DFT results

BeSnCTe (I212121), at 3 GPa by r²SCAN -> longest Te–neighbour distance in the first coordination sphere 2.733 Å, relative volume variation -3.509 %
TiMoSe2Te2 (Pm), pressure: 1 GPa by PBE+D3(BJ) -> longest Te–neighbour distance in the first coordination sphere 2.768 Å, relative volume variation -2.190 %